Simulation summary

Sc3As2 (scandium arsenide) (space group Pnma, #62) by r2SCAN => axial strain εa (%) at a volume strain of 1% 0.42, relative change in lattice constant b (%) for a volume expansion of 1% 0.27, percent change in lattice parameter c per 1% change in volume 0.30
BiScS3 (space group R3c) by r2SCAN => axial strain εa (%) at a volume strain of 1% 0.28, percent change in lattice parameter c per 1% change in volume 0.44